Calculations on the (001) facet of Sn2Au3Pd4 [No. 12] (thickness t = 8.4 Å) with DFT-HSE06 yield an E_vac − EF of 4.79 eV. Calculations on the (100) facet of Rh2ScSi [No. 139] (thickness t = 4.1 Å) with DFT-r2SCAN yield an E_vac − EF of 3.73 eV. Calculations on a thin (311)-oriented layer of Al2Pt (approximately 7 Å thick, with In on the outermost Al sites) with SOGGA yield an E_vac − EF of 4.32 eV. Calculations on the (100) surface of HfNbPd [P4/nmm] (6.8 Å film) with DFT (LDA) yield an E_vac − EF of 3.41 eV. With DFT-HSE06, we obtain for the (100) facet of GaZnCuIr [No. 119] (thickness t = 7.6 Å) an E_vac − EF of 4.40 eV. Calculations on the (010) surface of SrCaGa2 [Amm2] (6.2 Å film) with DFT-PBEsol yield an E_vac − EF of 2.87 eV. Calculations on the (11-20) surface of Y4Ag2InGa [R-3m] (10.2 Å film) with DFT (LDA) yield an E_vac − EF of 3.85 eV. Calculations on the (100) surface of Ta3W2Mo2 [P-1] (8.1 Å film) with DFT-HSE06 yield an E_vac − EF of 3.97 eV. Calculations on the (11-20) facet of WNbHfC3 [No. 156] (thickness t = 6.3 Å) with DFT-PBEsol yield an E_vac − EF of 3.94 eV. With DFT-PBEsol, we obtain for a thin (100)-oriented layer of Au3BaGe (roughly 12 angstroms thick, using the ordered phase's crystallographic axes, outermost gold atoms replaced by zinc) an E_vac − EF of 3.66 eV. As measured, Al3Zr (phase not stated) has a work function of 3.31 eV (1400 K, approximate). Calculations on the (111) facet of L12 Al3Zr (thickness t = 7.1 Å) with DFT-PBEsol yield an E_vac − EF of 4.52 eV. With DFT-PBEsol, we obtain for a thin (001)-oriented layer of ZnZr2Mg2 (roughly 10 angstroms thick, using the ordered phase's crystallographic axes, outermost magnesium atoms replaced by indium) an E_vac − EF of 4.10 eV. With DFT-HSE06, we obtain for the (110) facet of Cu6Ag [No. 71] (thickness t = 10.5 Å) an E_vac − EF of 4.52 eV. Calculations on a sheet of TiSe2 [R-3m] (2 layers) with HSE06+D3(BJ) yield an E_vac − EF of 5.29 eV. With DFT-HSE06, we obtain for a (001) film of TaPt2 (about 8 Å thick ({11-20} on the underlying hexagonal axes), with Nb for the outermost Ta) an E_vac − EF of 3.84 eV. With r2SCAN+SOC, we obtain for the (001) facet of Cu3Au2Pt2 [No. 2] (thickness t = 12.3 Å) an E_vac − EF of 5.11 eV.